DFT results

We ran PBE+D3(BJ) on Ge3Si3N8 (Cc) (+3% biaxial strain in the (001) plane) (remark: doubtful) and found that its hole mass (harmonic mean over directions) is 1.256 m_e.
When monoclinic In₂GaAl₂Sb₅ (Cm) is calculated with DFT-PBEsol, the hole mass (harmonic mean over directions) is 0.075 m_e.
When tetragonal Sr₆PbSnO₂ (P4/mmm) is calculated with MACE-MPA-0+D3(BJ) (machine-learned potential), the lowest optical phonon at the zone centre (negative if imaginary) is 63.28 cm⁻¹.
We ran DFT-PBEsol on monoclinic ordered Si₂.₅Ge₀.₅N₄ (Pm) (uniaxial [100] strain of +3%) and found that its longest distance from N to its first shell of neighbours is 1.858 Å and its mean transverse strain is -0.821 %.